Simulation summary

orthorhombic Hf0.5Zr0.5O2 film between (001)-oriented tungsten electrodes, O atom (bonded to 1 W at 1.96 Å and 2 Zr at 2.07 to 2.14 Å; 1.9 Å into the orthorhombic Hf0.5Zr0.5O2 from the electrode's outer plane that the polarization points away from) in a stack | LAK ΔSCF on r²SCAN geometries (remark: atoms' shifts narrowly missed their lab check; one small model of the interface; the shift's zero is unsure by a few tenths of an eV) | core-level O 1s binding-energy shift (relative to the mean line 3 to 5.5 Å from the metal in the orthorhombic Hf0.5Zr0.5O2): -0.45 eV
the (30-35)[1-210] symmetric tilt grain boundary in hcp Ru | PBEsol (remark: the same calculation in r2SCAN missed its lab check) | grain boundary energy: 1.834 J/m²
Si nitride Si-N bond cleavage by OH⁻ (Si(NH2)2F-NHSiH3 cluster, aqueous phase), 3 extra explicit H2O, [etchant] = 1 M, associative pathway | PBE0-D3(BJ)/SMD//B3LYP-D4 (remark: this method missed its lab check) | Gibbs energy of the product complex relative to the separated reactants (25 °C): -25.6 kJ/mol
mixed H/Cl-terminated Si(100)-(2×1), made from the one-H-per-dimer-atom surface by replacing 6.8 H per nm² with Cl, 1.18 nm² surface cell | r²SCAN+rVV10 (remark: this method missed its lab check on level shifts) | highest occupied level of the slab (relative to vacuum): -6.19 eV | lowest unoccupied level of the slab (relative to vacuum): -4.91 eV
gaseous Ta(NMe2), name: (dimethylamido)tantalum | B2GP-PLYP-D3(BJ)//ωB97X-D3(BJ) (remark: not checked against measurements; spin-contaminated; a ground state's spin is unsure) | adiabatic ionization energy: 6.51 eV
amorphous SiO2 with 4.1 OH per nm², tricarbonyl(trimethylenemethane)ruthenium adsorbed on a full inhibitor layer of methanesulfonic acid (bound by MeSO3H + OH* → CH3SO3* + H2O; 3.4 per nm²), less one molecule per cell,, 1.45 nm² cell, gas at 10 Pa | transition-state theory on HSE06-D3(BJ)//r²SCAN+rVV10 (remark: not checked against measurements; one patch of a glass that a learned potential made; the slab has a lower form; with estimated vibrations) | log10 of the equilibrium fractional coverage by the intact molecule, ignoring reactions (250 °C): -5.9
Zn substituting for one Si atom at a depth of 3.1 Å in Si-terminated C54 TiSi2(111), lattice parameters a < b < c | r²SCAN+rVV10 on rescaled rev-vdW-DF2 geometries (remark: the same calculation in rev-vdW-DF2 missed its lab check on pure metals; the clean surface is partly reconstructed) | substitution energy (Zn taken from solid Zn, Si returned to solid Si): 0.73 eV | segregation energy (from the like site 4.4 Å deep, negative if this site is favored): -0.13 eV
wurtzite Al0.75Sc0.25N with Gd on 8.33% of the cation sites, stress-free, one quasi-random Al32Sc12Gd4N48 cell | PBEsol (remark: the same calculation in r2SCAN+rVV10 missed its lab check) | optical permittivity perpendicular to c: 5.56 | optical permittivity along c: 5.80
amorphous form of InGaZnO4, Zn atom (bonded to 4 O; 2.70 Å from the defect) at interstitial H (charge -1; as H on metal; nearest metals Zn at 1.7 Å, In at 1.9 Å, Zn at 2.7 Å, In at 2.9 Å and Ga at 3.3 Å) | r2SCAN (remark: such values missed their lab check; a learned potential made the glass; usually not the lowest form at this charge; includes a lasting rearrangement of the glass) | quadrupole coupling C_Q of ⁶⁷Zn: -15.3 MHz | field-gradient asymmetry η: 0.29
one indium atom on an unsupported 1T-HfSe2 monolayer with two selenium vacancies, one on each side, at the closest possible distance | HSE06+rVV10 on r²SCAN+rVV10 geometries (remark: the same calculation in r2SCAN+rVV10 missed its lab check; may not be converged; the empty opening is metastable) | energy relative to the free atom (at the transition state for passing through): -1.67 eV | energy relative to an adatom on the pristine sheet (at the transition state for passing through): 0.52 eV
α-Al2O3 [R-3c], C on O's site next to a vacancy of O, charge +1, spin 1/2, about C1 symmetry, nucleus: Al with 5 O at 1.84 to 2.06 Å and 1 C at 2.08 Å, 2.08 Å from the atom with the most spin | HSE06 (remark: the isotropic part lacks core polarization) | principal ²⁷Al hyperfine value (smallest in size): 69.4 MHz | principal ²⁷Al hyperfine value (middle in size): 69.5 MHz | principal ²⁷Al hyperfine value (largest in size): 94.2 MHz
TiN(100) (clean surface), bis(ethylcyclopentadienyl)ruthenium adsorbed on a full inhibitor layer of trichloro(propyl)silane (bound by Si(nPr)Cl3 → SiC3H7Cl2* + Cl*; 1.7 per nm²), less one molecule per cell,, 1.78 nm² supercell | transition-state theory on rev-vdW-DF2//r²SCAN+rVV10 (remark: not checked against measurements; with estimated vibrations) | Arrhenius activation energy of molecular desorption (250 °C): 1.33 eV | log10 of the rate constant of molecular desorption in s⁻¹ (150 °C): 2.3 | log10 of the rate constant of molecular desorption in s⁻¹ (250 °C): 5.4 | log10 of the rate constant of molecular desorption in s⁻¹ (350 °C): 7.4
conversion of adsorbed Ti(N(CH3)2)2Cl2 and AlH3 species into adsorbed Ti(N(CH3)2)2Cl and AlH3Cl species on Al3Ti(110) with Al termination | harmonic transition-state theory on RPBE//rev-vdW-DF2 | log10 of the forward rate constant in s⁻¹ (200 °C, per site at unit coverages): 5.4 | log10 of the forward rate constant in s⁻¹ (300 °C, per site at unit coverages): 6.8 | log10 of the forward rate constant in s⁻¹ (400 °C, per site at unit coverages): 7.7 | log10 of the backward rate constant in s⁻¹ (300 °C, per site at unit coverages): 2.6
CuAu-I GaAlAs2, indium incorporated on the gallium sublattice, ordered alloy | DD-RSH-CAM | only stable charge: 0.00 e
La-doped ferroelectric orthorhombic ZrO2 (Pca2_1) with 12.5% of the cations substituted, the dopants clustered on neighboring sites and charge-compensating vacancies on 3.12% of the O sites, variable-cell relaxation to zero stress, Zr28La4O62 supercell | HSE06 on r²SCAN+rVV10 geometries (remark: not checked against measurements; the polar phase is strongly distorted) | calculated band gap (counting any defect levels): 5.09 eV
In-Zn-O in the amorphous phase (In:Zn at. ratio 1:1), O atom (bonded to 4 In; 2.67 Å from the defect) at an O vacancy holding two H (charge +2; as one H on metal and a hydroxyl; the missing O was bonded to 4 In; nearest metals In at 2.0 Å, In at 2.1 Å, In at 2.4 Å, In at 2.6 Å and In at 3.5 Å) | HSE06 on r²SCAN geometries (remark: such values missed their lab check; a learned potential made the glass) | quadrupole coupling C_Q of ¹⁷O: 2.30 MHz
In-Ga-Zn oxide (amorphous, 2:1:1 metal atomic ratio), O atom (bonded to 1 Ga and 2 Zn; to 1 Ga and 3 Zn without the defect; 3.53 Å from the defect) at interstitial H (charge -1; as a hydroxyl; nearest metals Ga at 2.3 Å, Ga at 2.4 Å, Zn at 2.6 Å, Zn at 2.6 Å and Zn at 2.6 Å) | HSE06 on r²SCAN geometries (remark: such values missed their lab check; a learned potential made the glass; it may ionize in a larger cell; metals trap two of the electrons, and in HSE06 such forms are almost never as stable as charge +1) | quadrupole coupling C_Q of ¹⁷O: 4.72 MHz
the gas-phase abstraction Ti(N(CH3)2)4 + H → Ti(CH3NCH2)(N(CH3)2)3 + H2 | ωB97X-D3(BJ) | C-H distance (reacting bond in the first reactant): 1.11 Å | C-H Mayer bond order (reacting bond in the first reactant): 0.94 | Hirshfeld charge on the Ti in the first reactant: 0.51 e | Hirshfeld charge on the C at the reaction site in the first reactant: -0.06 e
HNEtMe adsorbed on hydroxylated monoclinic ZrO2(-111), with 4.5 bridging OH per nm², coverage 0.75 per nm², intact | r²SCAN+rVV10 | deformation energy of the surface: 0.18 eV | deformation energy of the adsorbate: 0.09 eV | interaction energy of the deformed adsorbate and surface: -1.63 eV | nonlocal dispersion term of the adsorption energy: -0.38 eV
β-Si3N4(0001) with 6.0 NH2/nm² and 6.0 NH/nm², band of the twist of NH2 bonded to two Si (mixed with the Mo-N stretch of N bonded to Mo and Si; Si-N stretch of N bonded to Mo and Si; the lower in wavenumber of 2 such; one mode per cell) at the reacting site after the step N-MoF5* + N2H4 → N-MoF4(NHNH2)* + HF (earlier: MoF6 binds at N-H and loses F as HF; one surface proton had also moved), cell area 1.5 nm² | r²SCAN+rVV10 (remark: such values missed their lab check in r2SCAN+rVV10; the product may have lower forms) | harmonic wavenumber: 1090 cm-1
In-Ga-Zn oxide (amorphous, 4:2:3 metal atomic ratio), H atom (of a hydroxyl; nearest O at 0.974 and 1.89 Å; its O has In at 2.17 Å (which has 5 O), In at 2.32 Å (6 O), In at 2.34 Å (6 O)) at interstitial H (charge +1; as a hydroxyl; nearest metals Zn at 2.4 Å, In at 2.4 Å, In at 2.7 Å, In at 2.8 Å and In at 3.0 Å) | LAK on r²SCAN geometries (remark: such values missed their lab check, which had only other elements; a learned potential made the glass) | quadrupole coupling C_Q of ²H: 0.263 MHz | field-gradient asymmetry η: 0.08
clean NiSi(010) slab (Miller indices referred to the Pnma cell with b shortest), surface Ni atom (bonded to 4 Si, and to C and Zn of the adsorbate; 0.3 Å above the adsorbate-free surface's top heavy atom) beside intact adsorbed ZnMe2, θ = 0.89 nm⁻² | r²SCAN ΔSCF on r²SCAN+rVV10 geometries (remark: its lab check passed, but had no case like this; the thin slab distorts; the surface is metastable, as it has a lower form; at best metastable, as a reacted form is lower) | core-level Ni 2p3/2 binding-energy shift (relative to the substrate's own line): -0.87 eV | initial-state part of the Ni 2p3/2 shift (relative to the substrate's own line): -0.77 eV | final-state (screening) part of the Ni 2p3/2 shift (relative to the substrate's own line): -0.10 eV
MoCp(CO)(NO) adsorbed on Mo(110) precovered with 11.4 O per nm², 1.75 nm² cell | r²SCAN+rVV10//rev-vdW-DF2 (remark: the same calculation in rev-vdW-DF2 missed its lab check on clean surfaces; the layer rearranges into a higher form than its reference, and a lower one may exist; the layer has a lower arrangement that the search missed) | formation energy (against Mo(s), CH4(g), H2O(g), NH3(g) and H2(g)): 7.37 eV | change in adsorption energy from the clean surface (positive if weaker): 1.74 eV
water interstitial (H2O or 2 OH) in amorphous In-Ga-Zn oxide of atomic ratio In:Ga:Zn = 3:1:2, at a site beside a void where it rests at charge 0 as two hydroxyls, with O bonded to Zn at 1.97 Å, Zn at 2.04 Å, In at 2.34 Å, and O bonded to Zn at 1.95 Å, Zn at 2.16 Å, In at 2.28 Å, Fermi level at the conduction band minimum, against water vapour | HSE06 (remark: a learned potential made the glass; not checked against measurements, and a related check on crystals missed; without dispersion; one site in one model) | formation energy (charge 0): -0.39 eV
SrHg [Pm-3m], r2SCAN structure | HSE06 | mean Fermi velocity: 9.01 ×10⁵ m/s
reaction Rh(acac)3* + H* → Rh(acac)2* + Hacac* on Rh(111), Hacac: acetylacetone (enol), acac: acetylacetonate | r²SCAN+rVV10//rev-vdW-DF2 (remark: this method puts whole depositions too far uphill; the slab's lower magnetic state isn't used) | reaction energy (each species adsorbed separately): -1.36 eV
anatase TiO2 [I41/amd], pair made of yttrium incorporated on the titanium sublattice and fluorine incorporated on the oxygen sublattice, charge 0, atom: Y with 5 O at 2.12 to 2.23 Å and 1 F at 2.25 Å, part of the defect | r²SCAN ΔSCF (remark: such values missed their lab check, which had only other elements) | core-level Y 3d binding-energy shift (relative to Y on Ti's site at charge -1): 0.50 eV | initial-state part of the Y 3d shift (relative to Y on Ti's site at charge -1): 0.44 eV | final-state (screening) part of the Y 3d shift (relative to Y on Ti's site at charge -1): 0.06 eV
Y-doped polar orthorhombic ZrO2 (Pca2₁) with Y on 18.8% of cation sites and charge-compensating vacancies on 4.69% of O sites, zero pressure, one Zr26Y6O61 SQS | r²SCAN+rVV10 (remark: the polar phase is strongly distorted; a more distorted form of the stress-free polar phase is lower) | volume per cation site: 34.69 Å³ | mean polar displacement of the anions from their fluorite sites: 0.178 Å
the aqueous cleavage of the Si-O bond of Si(OH)3-OB(OH)2 (a cluster model of borosilicate glass) by HF, 3 further explicit waters, etchant at 1 mol/L, associative path | B3LYP-D4/C-PCM (remark: this method missed its lab check) | Gibbs energy rise at 25 °C (between the two points that set ωB97M-V's barrier): 56.0 kJ/mol
Al8Mo3 [C2/m], cell with β = 101° | PBEsol + defect scattering theory (remark: not checked against measurements; this defect holds the excess only above a site fraction of about 2e-11 at 400 °C; only the initial slope, as a whole at.% may add far less; may not be converged with the cell's size) | residual resistivity per at.% of excess Al (dilute limit, with Al on Mo's site as the compensating defect, at the 4i Mo site): 3540 μΩ cm
the reaction CH2* → CH* + H* on Ir(111) precovered with 3.9 C per nm², 1.03 nm² cell | RPBE//rev-vdW-DF2 (remark: the layer rearranges into a lower form than its reference; the search may have missed a lower arrangement of the layer) | reverse activation barrier from the separately adsorbed products: 0.47 eV
gaseous MgFCl, name: chlorofluoromagnesium | r²SCAN-D4//ωB97X-D3(BJ) (remark: this method's mean absolute error is over its lab check's limit) | vertical ionization energy: 11.45 eV